Computed values

rocksalt NZr (Fm$\bar{3}$m)
functional: MS-B86bl
density of states within about 0.2 eV of the Fermi energy: 0.328 states/eV per atom
Fermi-surface average of v$_{F}$: 10.31 10⁵ m/s

AlMn (Pm$\bar{3}$m), under uniaxial strain of +0.75% in the [111] direction
functional: DFT-r2SCAN
density of states within about 0.2 eV of the Fermi energy: 0.509 states/eV per atom
Fermi-surface average of v$_{F}$: 5.670 10⁵ m/s
spin polarisation of the electronic states near the Fermi level: -36.22 %
largest local spin magnetic moment μ$_{spin}$: 3.193 Bohr magnetons
measured: unstrained AlMn (τ, P4/mmm): ordered moment = 1.94 μB (for Mn)

Pd2Pt4Ge3 (Amm2)
functional: DFT-PBEsol
density of states within about 0.2 eV of the Fermi energy: 0.224 states/eV per atom

Ti2Rh3 (Immm)
functional: DFT-PBEsol
density of states within about 0.2 eV of the Fermi energy: 0.718 states/eV per atom

CuGaSeTe (R3m)
functional: DFT-PBEsol
density of states within about 0.2 eV of the Fermi energy: 0.278 states/eV per atom

TiIr2Al5 (I4/mmm)
functional: vdW-DF-cx
density of states within about 0.2 eV of the Fermi energy: 0.423 states/eV per atom

Al$_{3}$InRh$_{4}$ (P4/mmm)
functional: AM05
density of states within about 0.2 eV of the Fermi energy: 0.348 states/eV per atom

Co3Pt (I4/mmm)
functional: mBEEF
density of states within about 0.2 eV of the Fermi energy: 0.686 states/eV per atom
spin polarisation of the electronic states near the Fermi level: -61.05 %
largest local spin magnetic moment μ$_{spin}$: 1.988 Bohr magnetons

Co$_{4}$Sn (R$\bar{3}$m)
functional: DFT (LDA)
density of states within about 0.2 eV of the Fermi energy: 1.252 states/eV per atom
spin polarisation of the electronic states near the Fermi level: -68.21 %
largest local spin magnetic moment μ$_{spin}$: 1.776 Bohr magnetons

Nb6AgAu3 (Amm2)
functional: DFT-HSE06
density of states within about 0.2 eV of the Fermi energy: 0.514 states/eV per atom

Al$_{6}$CrHf (P4/mmm)
functional: DFT-PBEsol
density of states within about 0.2 eV of the Fermi energy: 0.403 states/eV per atom
spin polarisation of the electronic states near the Fermi level: 3.99 %
largest local spin magnetic moment μ$_{spin}$: 1.877 Bohr magnetons
spin-orbit-induced magnetic anisotropy energy (positive for an easy axis): 0.041 meV/atom
K$_{u}$: 0.425 MJ/m³
M$_{orb}$ for the most magnetic atomic species: -0.005 Bohr magnetons

MoPt$_{3}$Ti$_{4}$ (P4/mmm), same cell size and shape as Ti$_{4}$MoCo$_{3}$
functional: DFT (LDA)
density of states within about 0.2 eV of the Fermi energy: 1.071 states/eV per atom

Al$_{2}$Co (Fm$\bar{3}$m)
functional: DFT (LDA)
density of states within about 0.2 eV of the Fermi energy: 0.608 states/eV per atom
Fermi-surface average of v$_{F}$: 5.791 10⁵ m/s
isotropic shear modulus μ (Hill approximation): 55.47 GPa
E$_{Hill}$: 146.1 GPa
elastic stiffness coefficient c$_{11}$: 215.8 GPa
elastic stiffness coefficient c$_{12}$: 91.96 GPa

Au$_{6}$In (R$\bar{3}$)
functional: DFT-PBEsol
density of states within about 0.2 eV of the Fermi energy: 0.339 states/eV per atom

AsBi$_{2}$Se$_{2}$ (C2/m), same cell size and shape as Sb$_{2}$AsSe$_{2}$
functional: DFT-r2SCAN
density of states within about 0.2 eV of the Fermi energy: 0.031 states/eV per atom

MoNbNiPt (Pmmm)
functional: SCAN
density of states within about 0.2 eV of the Fermi energy: 0.711 states/eV per atom
Fermi-surface average of v$_{F}$: 3.983 10⁵ m/s